DFT results

compound  symmetry  case  functional  result
SnGeTiO6  P312  -  PBEsol  hole mass (harmonic mean over directions) 1.662 m_e; shear modulus (Hill average) 104.9 GPa; Young's modulus (Hill average) 269.5 GPa; elastic constant C11 369.6 GPa; elastic constant C12 153.1 GPa
RhPdFeGe  F-43m  -  LDA  density of states within about 0.2 eV of the Fermi level 1.101 states/eV per atom; mean Fermi velocity 2.392 10⁵ m/s; spin polarisation near the Fermi level -48.89 %; largest spin moment on one atom 2.938 μB
Mo4Se5Te3  P3m1  -  optB86b-vdW  energy of formation -0.50 eV/atom
AgSc2Cd  P4/mmm  at the lattice parameters of CdY2Ag  PET-OMat-S (machine-learned potential)  lowest optical phonon at the zone centre (negative if imaginary) 61.35 cm⁻¹
BiGa2Rh4Nb4Sb  I-4  -  r2SCAN+rVV10  calculated band gap 0.60 eV
Ag2Ni3Y  P6/mmm  -  PBEsol  density of states within about 0.2 eV of the Fermi level 0.742 states/eV per atom; shear modulus (Hill average) 60.60 GPa; Young's modulus (Hill average) 158.7 GPa; elastic constant C11 220.1 GPa; elastic constant C12 99.63 GPa; elastic constant C13 85.69 GPa
Zr3Sn  Pm-3m  -  rSCAN  density of states within about 0.2 eV of the Fermi level 1.107 states/eV per atom; mean Fermi velocity 3.077 10⁵ m/s
MgPb2SSe2  P-3m1  -  LDA  hole mass (harmonic mean over directions) 0.158 m_e